DFT results

We ran r²SCAN on substitutional germanium on the copper site in tetragonal copper dialuminide in I4/mcm, No. 140 (remark: not checked against measurements) and found that its formation energy above that of the most favorable Ge site, at the Cu-rich extreme where the formation energy of a native defect falls to zero is 1.24 eV, its formation energy above that of the most favorable Ge site, at the Al-rich extreme where the formation energy of a native defect falls to zero is 0.00 eV and its formation energy relative to the most stable Ge site, at the midpoint of the chemical potential range is 0.58 eV.
We ran GGA-PBEsol on Ge on Si's site in ZrSi2 in Cmcm (the 4c Si site whose nearest neighbor is Si at 2.39 Å) (remark: not checked against measurements) and found that its formation energy above that of the most favorable Ge site, at the Zr-rich extreme where the formation energy of a native defect falls to zero is 0.07 eV, its formation energy above that of the most favorable Ge site, at the Si-rich extreme where the formation energy of a native defect falls to zero is 0.14 eV and its formation energy relative to the most stable Ge site, at the midpoint of the chemical potential range is 0.07 eV.
When substitutional germanium on the silicon site in orthorhombic titanium disilicide in Cmcm, No. 63 (Si 4c site with nearest-neighbor Si at 2.51 Å) is calculated with GGA-PBEsol (remark: not checked against measurements), the formation energy above that of the most favorable Ge site, at the Ti-rich extreme where the formation energy of a native defect falls to zero is 0.05 eV, the formation energy above that of the most favorable Ge site, at the Si-rich extreme where the formation energy of a native defect falls to zero is 0.05 eV and the formation energy relative to the most stable Ge site, at the midpoint of the chemical potential range is 0.05 eV.
When a germanium interstitial in cubic nickel disilicide in Fm3̄m, No. 225 is calculated with GGA-PBEsol (remark: not checked against measurements; the real crystal may never be dilute in its defects), the formation energy above that of the most favorable Ge site, at the Ni-rich extreme where the formation energy of a native defect falls to zero is 4.42 eV, the formation energy above that of the most favorable Ge site, at the Si-rich extreme where the formation energy of a native defect falls to zero is 3.71 eV and the formation energy relative to the most stable Ge site, at the midpoint of the chemical potential range is 4.06 eV.